Calculated properties

Calculations on 3R-molybdenum ditelluride (space group #160) with r2SCAN+rVV10 yield a shear modulus of 27 GPa and a Young's modulus of 66 GPa.